formula, system, functional, remark, result
F atom loss from gaseous CF3CH2CHF2 to form CHF2CH2CF2, "parent molecule: 1,1,1,3,3-pentafluoropropane", B2GP-PLYP-D3(BJ)//ωB97X-D3(BJ), not checked against measurements, BDE at 0 K 5.27 eV
baddeleyite (O2Zr), "Ag interstitial migration, path: the lowest for long-range travel, charge +1", r²SCAN, not checked against measurements, migration energy 2.36 eV
freestanding (110)-oriented monoclinic Hf0.5Zr0.5O2 (P21/c) thin film with a thickness of 8 cation layers, "alternating Hf/Zr planes, (1×2) surface cell, no adsorbates", LDA on r2SCAN+rVV10 geometries, not checked against measurements, surface energy (mean of both faces) 1.6 J m-2; energy with respect to the bulk monoclinic (P21/c) phase 488.3 meV per cation; energy of the parent bulk crystal relative to the bulk monoclinic (P21/c) phase 0.3 meV per cation; magnitude of the vacuum-level offset between the two faces 0.02 eV
free-standing (111) slab of nonpolar orthorhombic (Pbcn) HfO2 with 3 cation layers, "pristine surface, indexed using lattice parameters 4.9, 5.7 and 5.2 Å", r2SCAN+rVV10, not checked against measurements; it may have no barrier to the lower form; only metastable, surface stress f along the 7.15 Å cell axis (f > 0 for tension) 1.64 N/m; surface stress perpendicular to the 7.15 Å cell edge (tensile positive) 1.53 N/m; absolute in-plane shear surface stress parallel to the 7.15 Å cell edge 0.60 N/m
non-crystalline InGaZnO4, "O atom (bonded to 3 In; 3.59 Å from the defect) at an O vacancy holding one H (charge -1; as H on metal; the missing O was bonded to 2 Ga and 1 Zn; nearest metals Ga at 1.9 Å, Zn at 2.1 Å, Ga at 2.7 Å, Ga at 3.1 Å and Zn at 3.4 Å)", r²SCAN, "not checked against measurements; a learned potential made the glass; it may ionize in a larger cell; metals trap two of the electrons, and in HSE06 such forms are almost never as stable as charge +1; without the cell's charged background, about 0.2 eV higher per unit of positive charge; with the core hole its sign may differ", initial-state O 1s core-level shift (CLS) from the mean O binding energy in the defect-free film -0.80 eV; initial-state O 1s core-level binding energy shift relative to the same atom in the defect-free structure 0.08 eV
O interstitial in amorphous In-Zn-O (In:Zn = 1:5), "at a site where it rests at charge 0 as a peroxide ion, with O bonded to Zn at 1.96 Å, Zn at 2.01 Å, Zn at 2.17 Å, and O bonded to Zn at 2.05 Å, In at 2.20 Å, Fermi level at the conduction band minimum, against ½O2", HSE06 (relaxed in HSE06), "a learned potential made the glass; not checked against measurements, and a related check on crystals missed; one site in one model; a lower form of another sort isn't counted", formation energy in charge state -1 0.94 eV
aqueous oxidation of the Si-Si bond of Si(SiH3)(CH3)(OH)-SiH3 (a cluster model of silicon with carbon) by HO2⁻, "3 more waters included explicitly, 1 mol dm⁻³ etchant, oxidation proceeds stepwise", PBE0-D3(BJ)/SMD//B3LYP-D4, this method missed its lab check, Δ‡G at 25 °C (greatest increase from the reactants or any preceding local minimum) 48.1 kJ/mol; base-10 logarithm of the per-bond Eyring rate in s⁻¹ at 25 °C and an etchant concentration of 1 mol L⁻¹ 4.4
an isolated pair of neutral H and Ta atoms, "lowest electronic state found, positive if the Ta end is positive", scalar-relativistic r2SCAN, -, μ(R = 0.7 Å) 0.51 D; μ(R = 0.8 Å) 0.67 D; μ(R = 0.9 Å) 0.78 D; μ(R = 1 Å) 0.91 D; μ(R = 1.1 Å) 1.00 D; μ(R = 1.2 Å) 1.07 D